First-principles data

magnesium cadmium mercury telluride MgCd₂HgTe₄ in I4̄, No. 82, substitutional As on the Te site, 1/16 substitution
functional: r²SCAN+D3(BJ)-ATM
calculated widest gap near the Fermi level: 1.107 eV
calculated gap between filled and empty levels: 0.000 eV

CrPd₈ intermetallic in I4/mmm, No. 139, (100) surface, 16.4 Å slab
functional: hybrid DFT (HSE06)
remark: not the ground state
net moment: 0.18 μB per atom

indium aluminum selenide InAlSe₂ in C2/c, No. 15, (010) surface, 12.1 Å slab
functional: DFT (r2SCAN)
electron affinity: 5.17 eV

Heusler Rh2CuSn in Fm-3m
functional: hybrid DFT (HSE06)
density of states within about 0.2 eV of the Fermi level: 0.297 states/eV per atom
mean Fermi velocity: 7.028 10⁵ m/s

VMoIr₆ intermetallic in P6̄m2, No. 187, substitutional Cu on the Ir site (site 2 of 2), 16.7% Cu-doped
functional: DFT (r2SCAN)
density of states within about 0.4 eV of the Fermi level: 0.658 states/eV per atom

Mo₂S₅Te₃W₂ in P3m1, No. 156, neutral Te-site vacancy (site 1 of 3), 48-site supercell
functional: hybrid DFT (HSE06)
calculated gap between filled and empty levels: 0.131 eV

Cd₃HgS₂Se₂ in Cm, No. 8
functional: hybrid DFT (HSE06)
lattice constant a: 7.382 Å
lattice constant b: 4.261 Å
lattice constant c: 14.14 Å
density: 5.760 g/cm³
mean distance to the nearest neighbour: 2.593 Å
mean distance from Hg to its 4 nearest neighbours: 2.627 Å

hexagonal Mn₃Sn in P6₃/mmc, No. 194, substitutional Si on the Sn site, 1/6 substitution
functional: hybrid DFT (HSE06)
density of states within about 0.4 eV of the Fermi level: 0.483 states/eV per atom
spin polarisation near the Fermi level: -53.41 %
net spin moment of the cell: 72.41 μB
largest spin moment on one atom: 4.133 μB